- gas-phase reaction Si(NH2)3(OCH3) + NH3 → Si(NH2)4 + CH3OH: r2SCAN-D4//ωB97X-D3(BJ) (remark: the same calculation in ωB97M-V missed its lab check on activation energies) enthalpic barrier at 298 K from infinitely separated reactants along the singlet reaction path 100.1 kJ/mol
- clean β-Si3N4(0001) slab, surface Si atom (bonded to 3 N, and to O of the adsorbate; 0.3 Å below the adsorbate-free surface's top heavy atom) beside reacted Mo(CO)6 (split into C5MoO5 (on N and Si) and CO (on N and Si)), coverage 0.67 per nm²: r2SCAN ΔSCF on r2SCAN+rVV10 geometries (remark: its lab check passed, but had no case like this; the surface is metastable, as it has a lower form; other products may be lower) binding energy Eb of the silicon 2p3/2 level with respect to the vacuum level of the surface without adsorbates (calibrated to one measured line) 107.02 eV, Si 2p3/2 chemical shift referenced to the substrate's own Si 2p3/2 line 0.21 eV, initial-state term of ΔEB(Si 2p3/2) relative to the substrate line 0.24 eV, core-hole screening contribution to the Si 2p3/2 BE shift relative to the substrate signal -0.03 eV